Computed values

Sc-doped m-HfO$_{2}$ (P21/c), 12.5 cat% Sc, with 3.12% compensating O vacancies, lattice-matched to the polar phase's (111) plane under +2% biaxial strain, own minimum-energy orientation, cation disorder from a single Hf$_{28}$Sc$_{4}$O$_{62}$ SQS
functional: GGA-PBEsol
remark: not checked against measurements
shortest axis of the pseudocubic unit cell: 4.942 Å
intermediate pseudocubic lattice parameter: 5.094 Å
length of the longest pseudocubic cell edge: 5.297 Å

gallium nitride (P6$_{3}$mc), phosphorus on the nitrogen sublattice at a threading edge dislocation with b = 1/3⟨11-20⟩, Burgers vector 1/3⟨11-20⟩, line along [0001], glide plane (1-100), core structure: 5/7 ring, one defect per 10.4 Å of line
functional: r²SCAN
remark: not checked against measurements
ε(+1/0) − E$_{VBM}$,bulk at the core: 1.20 eV

monoclinic hafnium oxide, Cr$_{\mathrm{Hf}}$ defect, charge 0, spin 1, about C1 symmetry, nucleus: O with 1 Cr at 1.81 Å and 2 Hf at 2.21 to 2.23 Å, 1.81 Å from the atom with the most spin
functional: HSE
¹⁷O isotropic hyperfine coupling constant: 6.63 MHz
axial component of the ¹⁷O hyperfine tensor, (A∥ − A$_{iso}$)/2: -6.58 MHz
spin-up minus spin-down electron count in the atom's Voronoi cell: -0.058 electrons
local s-channel spin population (PAW-sphere projection): -0.002 electrons
p contribution to the site's PAW-sphere spin magnetisation: -0.063 electrons

amorphous SiO$_{2}$ surface bearing 4.1 OH groups per nm², reaction OH* + OctSH → C8H17S* + H2O (OctSH = 1-octanethiol), surface cell area 2.90 nm²
functional: ωB97M-V//r2SCAN+rVV10
remark: r2SCAN+rVV10 missed its lab check on barriers; one patch of a glass that a learned potential made; the slab has a lower form
activation energy E$_{a}$ referenced to the adsorbed state: 1.92 eV
E$_{TS}$ relative to the separated reactants: 0.88 eV

HCOOH on the 0.5 ML threefold-O (2×1) precovered Mo(110) surface, molecular adsorption, coverage 0.89 nm⁻²
functional: rev-vdW-DF2
remark: at best metastable, as a reacted form is lower in r2SCAN+rVV10
length of the shortest adsorbate-to-surface O-Mo bond: 2.20 Å

low-density non-crystalline InGaZnO$_{4}$ (mass density 5.24 g/cm³), In atom (bonded to 5 O; to 4 O without the defect; 2.75 Å from the defect) at interstitial H (charge -1; as a hydroxyl; nearest metals Zn at 2.7 Å, In at 2.8 Å, Ga at 2.8 Å, In at 3.0 Å and Zn at 3.1 Å)
functional: HSE06 on r2SCAN geometries
remark: such values missed their lab check, which had only other elements; a learned potential made the glass; metals trap two of the electrons, and in HSE06 such forms are almost never as stable as charge +1; includes a lasting rearrangement of the glass
quadrupole coupling constant C_Q of ¹¹⁵In: -149 MHz

otherwise clean Si(001)-2×1 with one As atom replacing the atom at the nearest equivalent top site not bonded to the site, reaction Cl* + H* → HCl(g) (recombinative desorption) at neighbouring atoms of two dimers in one row (Si-Cl and Si-H), 2.36 nm² supercell
functional: r2SCAN+rVV10
remark: this method missed its lab check on barriers; a lower path may exist; no saddle was found
activation energy E$_{a}$: 2.86 eV

cleavage of chlorine from surface-bound SiCl$_{2}$I$_{2}$, with SiClI$_{2}$ and Cl both staying adsorbed, on C54-TiSi$_{2}$(111) terminated by silicon
functional: r2SCAN+rVV10//rev-vdW-DF2
remark: the same calculation in rev-vdW-DF2 missed its lab check
activation energy (E$_{a}$) relative to the adsorbed reactant state: 0.88 eV
transition-state level on the energy profile, with the gas-phase reactant as zero: 0.30 eV

an isolated pair of neutral O and Co atoms, lowest electronic state found, head-on collision, by centre-of-mass energy
functional: scalar-relativistic LDA
remark: not checked against measurements
apsis of the collision at 1000 eV: 0.3785 Å
apsis of the collision at 3000 eV: 0.236 Å

In$_{3}$Ir (Pnma), structure optimized with r2SCAN, axes chosen so that b > a > c
functional: r2SCAN + Boltzmann transport with a constant mean free path
remark: this method missed its lab check; the bands' parts of the mean Hall coefficient nearly cancel, so unequal scattering could change even its sign
ordinary low-field Hall coefficient R$_{H}$ for B ∥ a at 295 K (negative for electrons): 0.459 ×10⁻¹⁰ m³/C
ordinary low-field Hall coefficient R$_{H}$ for B ∥ b at 295 K (negative for electrons): 2.17 ×10⁻¹⁰ m³/C
R$_{H}$ (ordinary, B → 0, B ∥ c, T = 295 K, negative if electron-like): 3.81 ×10⁻¹⁰ m³/C
ordinary Hall effect (OHE) coefficient averaged over orientations at 295 K (weak field, negative for electrons): 2.14 ×10⁻¹⁰ m³/C

zirconium nitride (Fm-3m), randomly distributed H_N substitutional defects, c = 2.9/100 per lattice site, or 6% relative to N sites only
functional: LDA on PBEsol geometries
N(E$_{F}$): 0.34 states/(eV atom)

a-InGaZnO (In:Ga:Zn = 2:1:2), O atom (bonded to 1 In, 1 Ga and 1 Zn; 2.50 Å from the defect) at interstitial H (charge +1; as a hydroxyl; nearest metals Ga at 2.4 Å, In at 2.4 Å, In at 2.7 Å, Zn at 2.8 Å and Zn at 3.0 Å)
functional: r²SCAN
remark: not checked against measurements; a learned potential made the glass; without the cell's charged background, about 0.2 eV higher per unit of positive charge; with the core hole its sign may differ
initial-state O 1s core-level binding energy shift relative to the O average in the defect-free film: -0.35 eV
O 1s binding energy shift in the initial-state approximation, relative to the same atom without the defect: -0.01 eV

gaseous RhH2Cl, name: chlorodihydridorhodium
functional: PBE0-D3(BJ)//ωB97X-D3(BJ)
remark: not checked against measurements; a species has a lower, rearranged form; a ground state's spin is unsure
adiabatic ionization potential with rearrangement of the cation: 9.16 eV

amorphous Al2O3 with 7.2 OH per nm², MoO2Cl2 adsorbed on a full inhibitor layer of trichloro(propyl)silane (bound by Si(nPr)Cl3 + H* → SiC3H7Cl2* + HCl; 2.7 per nm²), 1.11 nm² cell
functional: ωB97M-V//r2SCAN+rVV10
remark: not checked against measurements; one patch of a glass that a learned potential made; the slab has a lower form
ΔE$_{ads}$ for the molecularly adsorbed state (negative = stable): -0.76 eV

interstitial O in amorphous In-Ga-Zn oxide (In:Ga:Zn = 1:2:1), at a site where it rests at charge 0 as a peroxide ion, with O bonded to Zn at 2.08 Å, Ga at 2.17 Å, In at 2.22 Å, and O bonded to Ga at 2.12 Å, In at 2.18 Å
functional: r²SCAN
remark: a learned potential made the glass; not checked against measurements, and a related check on crystals missed; a single hole may be bound too weakly; one site in one model; a lower form of another sort isn't counted
(0/-) acceptor level below the conduction band: 0.77 eV
(0/-) acceptor level above the valence band: 0.64 eV

Ca-doped m-Hf$_{0.5}$Zr$_{0.5}$O$_{2}$ (P21/c), 3.12 cat% Ca, with 1.56% compensating O vacancies, lattice-matched to the polar phase's (001) plane under +1% biaxial strain, own minimum-energy orientation, cation disorder from a single Zr$_{16}$Hf$_{15}$CaO$_{63}$ SQS
functional: r²SCAN
remark: not checked against measurements
shortest axis of the pseudocubic unit cell: 5.106 Å
intermediate pseudocubic lattice parameter: 5.271 Å
length of the longest pseudocubic cell edge: 5.322 Å

P42/nmc tetragonal Hf$_{0.5}$Zr$_{0.5}$O$_{2}$, Pb on 3.12% of cation sites, compensating O vacancies on 1.56% of O sites, σ = 0, single SQS configuration, Zr$_{16}$Hf$_{15}$PbO$_{63}$
functional: r2SCAN+rVV10
calculated density: 8.278 g cm⁻³

reaction AlCl2(NH3)(g) + e⁻ → AlCl(NH3)⁺(g) + Cl⁻(g) + e⁻
functional: ωB97M-V//ωB97X-D3(BJ)
remark: not checked against measurements
thermochemical threshold at 0 K: 7.30 eV

isolated slab with 6 metal-atom layers built from bulk P42/nmc ZrO$_{2}$ in the (001) orientation, ε$_{∥}$ = -1.5% (biaxial), both faces clean, (hkl) in the 3.6 × 3.6 × 5.2 Å setting
functional: HSE06 on r2SCAN+rVV10 geometries
remark: this method missed its lab check; the k-mesh can miss a band edge
ionization energy from the bulk VBM averaged over both surfaces: 8.88 eV

clean Si(001)-(2×1) surface, reaction BH3(g) → BH2* + H* (dissociative adsorption; BH2 goes to the Sb atom and H to the Si atom) at the two atoms of one dimer (bare Si and bare Sb), 2.36 nm² supercell
functional: r2SCAN+rVV10
remark: not checked against measurements; other bonds change too
energy of the product relative to the separated reactants: -1.49 eV

am-Ga$_{2}$O$_{3}$, Ga atom (bonded to 5 O at 1.89 to 1.99 Å), quenched, defect-free, sample ID 3
functional: r2SCAN with semicore states
remark: such values missed their lab check; a learned potential made the glass
⁷¹Ga NMR quadrupolar coupling parameter C_Q: 31.6 MHz

one added water molecule (whole or as two hydroxyls) in amorphous In-Zn oxide (In:Zn = 1:5), at a site beside a void where it rests at charge 0 as two hydroxyls, with O bonded to Zn at 2.05 Å, Zn at 2.06 Å, Zn at 2.21 Å, and O bonded to Zn at 1.95 Å, Zn at 2.01 Å, Zn at 2.05 Å
functional: HSE
remark: a learned potential made the glass; not checked against measurements, and a related check on crystals missed; one site in one model; includes a lasting rearrangement of the glass
ΔE(molecule → 2 OH): -0.74 eV

cubic rocksalt (B1) Al$_{0.67}$Sc$_{0.33}$N with 16.7% boron substitution on the cation sublattice, σ = 0, single SQS configuration, Al$_{24}$Sc$_{16}$B$_{8}$N$_{48}$
functional: GGA-PBEsol
remark: the same calculation in r2SCAN+rVV10 missed its lab check
energy relative to the wurtzite phase: 77.6 meV per formula unit

joint attack of aqueous HF and H$_{3}$O⁺ on cluster-modeled low-k organosilicate (Si(CH$_{3}$)(OH)$_{2}$-OSi(OH)$_{3}$) with Si-O bond rupture, 1 M pre-complexed etchant, +3 explicit H2O, associative route
functional: ωB97M-V/C-PCM//B3LYP-D4
remark: this method missed its lab check
Gibbs free energy barrier at 25 °C (largest rise from the reactants or any preceding minimum): 49.2 kJ mol⁻¹
log10 k (Eyring, per bond, k in s⁻¹, 25 °C, 1 M preassociated etchant): 4.2

Co(0001) (clean surface), surface Co atom (bonded to 9 Co, and to Pt of the adsorbate; 0.1 Å below the adsorbate-free surface's top heavy atom) beside reacted Pt(MeCp)Me3 (split into C7H10Pt (on Co) and 2 × CH3 (on Co)), 1.19 nm⁻² coverage
functional: r2SCAN ΔSCF on r2SCAN+rVV10 geometries
remark: its lab check passed, but had no case like this; other products may be lower; about the mean of a spin-split line
Co 2p3/2 chemical shift referenced to the substrate's own Co 2p3/2 line: 0.10 eV
initial-state contribution to the Co 2p3/2 core-level shift relative to the substrate peak: 0.15 eV
relaxation contribution to the Co 2p3/2 chemical shift with respect to the substrate peak: -0.05 eV

Al$_{7}$ScN$_{8}$ (Cm), Fe$_{\mathrm{Al}}$ defect, ordered-alloy cell, site 2a, N coordination number 4, mean interatomic distance to these N atoms 1.91 Å
functional: r2SCAN with HSE06 band edges
remark: less sure for a partly filled d or f shell; the host's gap may be too narrow; this method missed its lab check
(2+/+) double donor level above the valence band: 0.60 eV
(2+/+) double donor level below the conduction band: 4.75 eV
(+/0) donor level above the valence band: 1.05 eV
(+/0) donor level below the conduction band: 4.30 eV
(0/-) acceptor level above the valence band: 3.52 eV
(0/-) acceptor level below the conduction band: 1.82 eV

bare W(110), bis(ethylcyclopentadienyl)ruthenium adsorbed on a full inhibitor layer of acetylacetone (enol) (bound by Hacac → C5H7O2* + ½ H2; 2.7 per nm²), less one molecule per cell,, 1.48 nm² cell, gas at 10 Pa
functional: transition-state theory on optB88-vdW//r2SCAN+rVV10
remark: not checked against measurements; with estimated vibrations
log₁₀ of the equilibrium fractional surface coverage of the undissociated molecule at 250 °C, reactions excluded: -0.1

amorphous In-Ga-Zn oxide (In:Ga:Zn = 4:1:1), O atom (bonded to 3 In and 1 Zn; 2.72 Å from the defect) at interstitial H (charge +1; as a hydroxyl; nearest metals In at 2.7 Å, Ga at 2.7 Å, In at 2.7 Å, In at 2.8 Å and In at 2.9 Å)
functional: LAK on r2SCAN geometries
remark: such values missed their lab check; a learned potential made the glass
¹⁷O C_Q: 1.05 MHz

CaSi (Cmcm)
functional: r2SCAN + defect scattering theory
remark: not checked against measurements; this defect holds the excess only below a site fraction of about 2e-04 at 400 °C
ρ$_{0}$ per at.% excess Si (dilute limit, Ca vacancies): 67.2 μΩ·cm

amorphous Ga-Zn oxide (Ga:Zn = 1:5), O atom (bonded to 4 Zn; 3.23 Å from the defect) at an O vacancy (charge +2; the missing O was bonded to 4 Zn; nearest metals Zn at 2.4 Å, Zn at 2.5 Å, Zn at 2.5 Å, Zn at 2.7 Å and Zn at 3.6 Å)
functional: LAK on r2SCAN geometries
remark: such values missed their lab check; a learned potential made the glass
¹⁷O C_Q: 1.13 MHz

AlHF2 adsorbed on Al-terminated RuAl(100)
functional: detailed balance with unit sticking on RPBE//rev-vdW-DF2
remark: the same calculation in rev-vdW-DF2 missed its lab check on binding energies
log10 of the desorption rate constant in s⁻¹ at 200 °C: -1.5
log10 of the desorption rate constant in s⁻¹ at 300 °C: 1.8
log10 of the desorption rate constant in s⁻¹ at 400 °C: 4.1

gas-phase reaction BMe2(NiPr2) → BMe2 + NiPr2
functional: a collision-limit estimate on r2SCAN-D4//PBE0-D3(BJ)
remark: not checked against measurements
log10 of the upper limit to the high-pressure-limit rate constant (s⁻¹) at 200 °C: -29.2
log10 of the upper limit to the high-pressure-limit rate constant (s⁻¹) at 300 °C: -20.5
log10 of the upper limit to the high-pressure-limit rate constant (s⁻¹) at 400 °C: -14.3